Crystal  System  Functional  Remark  Mean tilt angle θ of the tails relative to the surface normal [degrees]
Al2O3(1-102) (α phase, clean surface)  ordered monolayer of the carboxylic acid C11H5F17O2 (R-COOH → RCOO* + H*, R = 1H,1H,2H,2H-perfluorodecyl, H* on a surface anion), molecular coverage 3.08 nm⁻², 3 per periodic cell  rev-vdW-DF2  this kind of calculation missed its lab check; such tilts were far too large  39
bare (100) surface of TiN  ordered monolayer of the alkyne C12H5F17 (R-C≡CH → RCC* + ½ H2, R = 1H,1H,2H,2H-perfluorodecyl), molecular coverage 3.2 nm⁻², 2 per periodic cell  rev-vdW-DF2  this kind of calculation missed its lab check; such tilts were far too large  37
clean Ru(0001) single-crystal surface  ordered monolayer of the thiol C6H5F9S (R-SH → RS* + ½ H2, R = 1H,1H,2H,2H-perfluorohexyl), molecular coverage 3.17 nm⁻², 2 per periodic cell  rev-vdW-DF2  this kind of calculation missed its lab check; such tilts were far too large  45
bare (110) surface of RuAl  ordered monolayer of the thiol C18H38S (R-SH → RS* + ½ H2, R = octadecyl), molecular coverage 3.19 nm⁻², 2 per periodic cell  rev-vdW-DF2  this kind of calculation missed its lab check; r2SCAN+rVV10's magnetism here may be an artefact; such tilts were far too large  56
bare (10-10) surface of GaN  ordered monolayer of the phosphonic acid C4H11O3P (R-PO(OH)2 → RPO3H* + H*, R = butyl, H* on a surface anion), molecular coverage 4.06 nm⁻², 2 per periodic cell  rev-vdW-DF2  this kind of calculation missed its lab check; such tilts were far too large; protons moved, so the layer isn't quite the equation's product  33
clean rutile TiO2(110)  ordered monolayer of the thiol C10H5F17S (R-SH → RS* + H*, R = 1H,1H,2H,2H-perfluorodecyl, H* on a surface anion), molecular coverage 2.09 nm⁻², 2 per periodic cell  rev-vdW-DF2  this kind of calculation missed its lab check; sensitive to the slab's thickness; such tilts were far too large  60.5